First-principles data

At the LAK with a full core hole on r2SCAN geometries level, an O atom (neighbours Ga at 1.86 Å (which has 4 O), Ga at 1.89 Å (4 O), Ga at 1.95 Å (3 O); 3.18 Å from the defect) at an O vacancy (charge 0; the missing O was bonded to 2 Ga and 1 Zn; nearest metals Zn at 1.6 Å, Ga at 1.7 Å, Ga at 2.4 Å, Ga at 3.1 Å and Ga at 3.2 Å) in a-Ga-Zn-O (cation ratio Ga:Zn = 2:1) (broadening of 1 eV, energy axis shifted so the ZnO peak matches experiment) (remark: not checked against measurements; a learned potential made the glass) shows a maximum cross-section σ<sub>max</sub> of the 1st of 2 O K-edge absorption peaks of 1.19 Mb and an O K-edge absorption cross section at the 2nd of 2 peaks of 0.35 Mb.

At the r2SCAN with a full core hole level, an O atom (neighbours Ga at 1.83 Å (which has 4 O), Ga at 1.87 Å (4 O), In at 2.36 Å (6 O)) in amorphous InGaZnO<sub>4</sub> with a low mass density of 4.75 g cm⁻³ (lower-energy rearrangement of defect-free quenched sample 8, with a broadening of 1 eV, photon energies calibrated to the peak measured for ZnO) (remark: not checked against measurements; a learned potential made the glass) shows a maximum cross-section σ<sub>max</sub> of the 1st of 2 O K-edge absorption peaks of 1.05 Mb and an O K-edge absorption cross section at the 2nd of 2 peaks of 0.63 Mb.

According to r2SCAN with a full core hole, an O atom (neighbours Ga at 1.97 Å (which has 4 O), Ga at 2.10 Å (5 O), In at 2.12 Å (6 O), In at 2.23 Å (7 O); 1.89 Å from the defect) at an O vacancy (charge +2; the missing O was bonded to 2 In and 1 Ga; nearest metals Ga at 2.0 Å, In at 2.3 Å, In at 2.5 Å, Ga at 2.7 Å and In at 3.0 Å) in a-In-Ga-O (cation ratio In:Ga = 2:1) (broadening of 1 eV, energy axis shifted so the ZnO peak matches experiment) (remark: not checked against measurements; a learned potential made the glass) has a maximum cross-section σ<sub>max</sub> of the 1st of 2 O K-edge absorption peaks of 1.26 Mb and an O K-edge absorption cross section at the 2nd of 2 peaks of 0.68 Mb.

According to r2SCAN with a full core hole, an O atom (neighbours Ga at 1.86 Å (which has 4 O), Ga at 1.86 Å (4 O), Ga at 1.97 Å (4 O); 2.4 Å from the defect) at an O vacancy (charge 0; the missing O was bonded to 3 Ga; nearest metals Ga at 1.4 Å, Ga at 1.6 Å, Ga at 2.0 Å, Ga at 2.8 Å and Zn at 3.1 Å) in a-Ga-Zn-O (cation ratio Ga:Zn = 5:1) (broadening of 1 eV, energy axis shifted so the ZnO peak matches experiment) (remark: not checked against measurements; a learned potential made the glass) has a maximum cross-section σ<sub>max</sub> of the 1st of 2 O K-edge absorption peaks of 1.35 Mb and an O K-edge absorption cross section at the 2nd of 2 peaks of 1.03 Mb.